Calculated properties

cubic aluminium arsenide, Be_Al, lowest-energy configuration for each charge state by r2SCAN (remark: not checked against measurements) => diagonal component of the isotropic elastic dipole tensor, P11 = P22 = P33 (charge state -1, EF at VBM, positive for lattice expansion) -5.0 eV